Computed values

amorphous Al0.8Sc0.2O1.09N0.27 on GaN was studied in r2SCAN with hybrid band edges (remark: a learned potential made the glass; this method failed a lab check: barrier for electrons), where its ΔE_c (Al0.8Sc0.2O1.09N0.27 relative to GaN) equals 1.819 eV.